Ga2CrPuO8 (gallium chromium plutonium oxide) (Cmmm, No. 65) was studied in r2SCAN+U, where its closest Cr–O contact distance equals 1.89 angstrom, its closest Ga–O contact distance equals 1.97 angstrom and its closest Pu–O contact distance equals 2.03 angstrom. the Zr-Au-In compound ZrAu6In (Pmm2, No. 25) was studied in r2SCAN meta-GGA, where its distance between nearest gold atoms equals 2.86 angstrom, its closest Zr–Au contact distance equals 2.90 angstrom and its closest Au–In contact distance equals 2.94 angstrom. Ca2RuGa2 (Immm) was studied in r2SCAN meta-GGA, where its closest Ru–Ga contact distance equals 2.49 angstrom and its closest Ca–Ga contact distance equals 3.13 angstrom. Within r2SCAN meta-GGA, the Mg-Rh-Pt-Au compound Mg4RhPt2Au (R-3m, No. 166) is found to have a closest Mg–Pt contact distance of 2.67 angstrom, a closest Mg–Rh contact distance of 2.67 angstrom and a closest Mg–Au contact distance of 2.75 angstrom. Within r2SCAN meta-GGA, Ca2MgWO6 (I4/m) is found to have a closest W–O contact distance of 1.91 angstrom, a closest Mg–O contact distance of 2.01 angstrom and a closest Ca–O contact distance of 2.43 angstrom. Within r2SCAN+rVV10, La3BiTe2 (lanthanum bismuth telluride) (Immm, No. 71) is found to have a closest La–Bi contact distance of 3.26 angstrom and a closest La–Te contact distance of 3.26 angstrom. Within r2SCAN meta-GGA, ordered MgIn0.8Al0.2 (P4/mmm, No. 123) is found to have a closest Mg–Al contact distance of 2.93 angstrom and a closest Mg–In contact distance of 3.06 angstrom. the Hf-Ni-Cu-Al compound Hf3NiCu2Al3 (P-62m, No. 189) was studied in r2SCAN meta-GGA, where its closest Cu–Al contact distance equals 2.49 angstrom, its closest Ni–Al contact distance equals 2.52 angstrom and its closest Hf–Ni contact distance equals 2.66 angstrom. Within r2SCAN+U+rVV10, KDyVCl6 (potassium dysprosium vanadium chloride) (P-31c, No. 163) is found to have a closest V–Cl contact distance of 2.51 angstrom, a closest Dy–Cl contact distance of 2.63 angstrom and a closest K–Cl contact distance of 3.07 angstrom. Within r2SCAN meta-GGA, the Sc-Ag-Au-Al compound ScAgAu2Al2 (P-3m1, No. 164) is found to have a closest Au–Al contact distance of 2.59 angstrom, a closest Ag–Al contact distance of 2.86 angstrom and a closest Sc–Au contact distance of 2.96 angstrom. Within r2SCAN meta-GGA, K6AuH2F3 (C2/m, No. 12) is found to have a closest K–F contact distance of 2.61 angstrom, a closest K–H contact distance of 2.82 angstrom and a closest K–Au contact distance of 3.09 angstrom. NaGaOSe (Pmc2_1, No. 26) was studied in r2SCAN meta-GGA, where its closest Ga–O contact distance equals 1.84 angstrom, its closest Na–O contact distance equals 2.37 angstrom and its closest Ga–Se contact distance equals 2.42 angstrom. the Zr-Pd-Sn compound ZrPd9Sn2 (P4/mmm, No. 123) was studied in r2SCAN meta-GGA, where its distance between nearest palladium atoms equals 2.81 angstrom, its closest Zr–Pd contact distance equals 2.81 angstrom and its closest Pd–Sn contact distance equals 2.82 angstrom. the Mg-Mn-Rh-Al compound MgMnRh4Al2 (P4/mmm, No. 123) was studied in r2SCAN meta-GGA, where its closest Mn–Rh contact distance equals 2.60 angstrom, its closest Rh–Al contact distance equals 2.60 angstrom and its closest Mg–Rh contact distance equals 2.62 angstrom. Within r2SCAN meta-GGA, the Li-Mg-Ga compound LiMg2Ga (Fm-3m, No. 225) is found to have a closest Li–Mg contact distance of 2.86 angstrom and a closest Mg–Ga contact distance of 2.86 angstrom. Sm2Fe2O3Se2 (I4/mmm) was studied in r2SCAN meta-GGA, where its closest Fe–O contact distance equals 1.99 angstrom, its closest Sm–O contact distance equals 2.30 angstrom and its closest Fe–Se contact distance equals 2.71 angstrom. Within r2SCAN+U, Li2CuCdCl6 (lithium copper cadmium chloride) (C2/c, No. 15) is found to have a closest Cu–Cl contact distance of 2.27 angstrom, a closest Li–Cl contact distance of 2.33 angstrom and a closest Cd–Cl contact distance of 2.59 angstrom. GeS (P4_2/mnm, No. 136) was studied in r2SCAN meta-GGA, where its closest Ge–S contact distance equals 2.49 angstrom. the Cr-Mn-Pt-Ga compound CrMnPtGa (F-43m, No. 216) was studied in r2SCAN meta-GGA, where its closest Cr–Ga contact distance equals 2.66 angstrom, its closest Cr–Mn contact distance equals 2.66 angstrom and its closest Mn–Pt contact distance equals 2.66 angstrom. the Hf-Ta-Au compound HfTaAu (P4/nmm, No. 129) was studied in r2SCAN meta-GGA, where its distance between nearest tantalum atoms equals 2.83 angstrom and its closest Hf–Au contact distance equals 2.84 angstrom. Ag6SeSCl2 (P1) was studied in r2SCAN meta-GGA, where its closest Ag–S contact distance equals 2.46 angstrom, its closest Ag–Cl contact distance equals 2.55 angstrom and its closest Ag–Se contact distance equals 2.58 angstrom. NH4Sb(PO4)F·H2O (P-1, No. 2) was studied in r2SCAN+rVV10, where its closest H–O contact distance equals 0.98 angstrom, its closest N–H contact distance equals 1.02 angstrom, its closest P–O contact distance equals 1.54 angstrom, its closest H–F contact distance equals 1.76 angstrom and its closest Sb–F contact distance equals 1.96 angstrom. Within r2SCAN+U, CoCr3(PO4)4 (Pm, No. 6) is found to have a closest P–O contact distance of 1.50 angstrom, a closest Co–O contact distance of 1.85 angstrom and a closest Cr–O contact distance of 1.91 angstrom. Sc3MgAg2 (P4/mmm) was studied in r2SCAN meta-GGA, where its closest Sc–Ag contact distance equals 2.92 angstrom and its closest Sc–Mg contact distance equals 3.13 angstrom. Ag2U3S8 (C2/m) was studied in r2SCAN+rVV10, where its closest Ag–S contact distance equals 2.58 angstrom and its closest U–S contact distance equals 2.58 angstrom. CaPt4Sn2 (P42/mnm) was studied in r2SCAN meta-GGA, where its closest Pt–Sn contact distance equals 2.64 angstrom and its closest Ca–Sn contact distance equals 3.15 angstrom. Within r2SCAN+rVV10, CsNaNpBr6 (P-31c) is found to have a closest Np–Br contact distance of 2.77 angstrom, a closest Na–Br contact distance of 2.92 angstrom and a closest Cs–Br contact distance of 3.56 angstrom. Mn3OF8 (Cc, No. 9) was studied in r2SCAN+U, where its closest Mn–O contact distance equals 1.74 angstrom and its closest Mn–F contact distance equals 1.81 angstrom. Within r2SCAN+rVV10, ordered Rb0.5K0.5Cl3 (P2/m, No. 10) is found to have a distance between nearest chlorine atoms of 2.29 angstrom, a closest K–Cl contact distance of 3.23 angstrom and a closest Rb–Cl contact distance of 3.24 angstrom. Within r2SCAN meta-GGA, Sr3RhRu2O9 (strontium rhodium ruthenium oxide) (P-3m1, No. 164) is found to have a closest Ru–O contact distance of 1.94 angstrom, a closest Rh–O contact distance of 2.00 angstrom and a closest Sr–O contact distance of 2.77 angstrom. Cd6SnO8 (cadmium tin oxide) (Fm-3m, No. 225) was studied in r2SCAN meta-GGA, where its closest Sn–O contact distance equals 2.08 angstrom and its closest Cd–O contact distance equals 2.34 angstrom. Ti2NbAu (P4/mmm) was studied in r2SCAN meta-GGA, where its closest Ti–Au contact distance equals 2.79 angstrom and its closest Ti–Nb contact distance equals 2.79 angstrom.